Calculated properties

* tetragonal La2MgAl7 in P-4m2, (111) slab: r2SCAN surface energy 0.94 J/m²
* triclinic Nb48BeSi15 in P1, (100) slab: r2SCAN surface energy 2.54 J/m²
* tetragonal Sr2Pd7ZnP3 in I-4m2, (001) slab: r2SCAN surface energy 1.05 J/m²
* hexagonal Hf6ZrTi in P-6m2, (0001) slab: r2SCAN surface energy 1.92 J/m²
* ThTcGe2 in Pnma, (210) surface: r²SCAN+rVV10 surface energy 1.40 J/m²
* tetragonal niobium phosphide in I41md, (103) slab: PBEsol surface energy 2.47 J/m²
* rhombohedral Fe2Co2Ge in R-3m, (10-17) slab: r2SCAN surface energy 2.19 J/m²
* tetragonal YPd5Ga2 in I4/mmm, (001) slab: r2SCAN surface energy 1.52 J/m²
* orthorhombic silver indium sulfide, (110) slab: r²SCAN+rVV10 (remark: may be polar) surface energy 0.58 J/m²
* K2Ag2SnSe4 in P2/c, (120) surface: r²SCAN+rVV10 surface energy 0.43 J/m²
* triclinic InRe4C14O14I3 in P-1, (1-11) slab: r²SCAN+rVV10 (remark: perhaps lowered by a distortion) surface energy 0.07 J/m²
* triclinic RhSn8Ge15O48 in P1, (11-1) slab: r2SCAN surface energy 0.91 J/m²